[r2SCAN+rVV10] low-cristobalite SiO2(101) (single-silanol coverage: 4.9 nm⁻²), band of the torsion of OH bonded to Si (mixed with the bend of SiH bonded to two N and O; the lower in wavenumber of 2 such; one mode per cell) at the reacting site after the step Hf-O-H* + SiH(NMe2)3 → Hf-O-SiH(NMe2)2* + HNMe2 (earlier: HfCl4 binds at O-H and loses Cl as HCl, then H2O replaces the grafted group's Cl with OH, releasing HCl (three times)), 1.6 nm² supercell (remark: the product may have lower forms): contribution of the assigned motion to the band = 54 %